Calculated properties

Al4CuMgO8 in F-43m, +2% uniaxial deformation along [001] by PW91 => magnetization M 0.07 Bohr magnetons per atom